compound; space group; method; remark; result
F-43m AlAs(110) on Pnma CsPbBr3(010); -; r2SCAN+rVV10 with HSE06 band edges; -; "valence offset (film less substrate) 0.455 eV; conduction offset (film less substrate) 0.767 eV"
hexagonal molybdenum diselenide (0001) with a trigonal SrMg2N2(10-11) overlayer, coincidence cell 2; -; r2SCAN+rVV10 with HSE06 band edges; -; "valence offset (film less substrate) 0.453 eV; conduction offset (film less substrate) 2.00 eV"
Cu4Al; P2_13; r2SCAN meta-GGA; -; formation energy -0.12 eV/atom
aluminum(111) contact to ML palladium diselenide; -; r2SCAN+rVV10; the sheet didn't stay whole; "unrelaxed work of separation 1.96 J/m²; spacing 2.26 Å; work function of the contact 4.12 eV; change of vacuum level on adding the sheet 0.948 eV"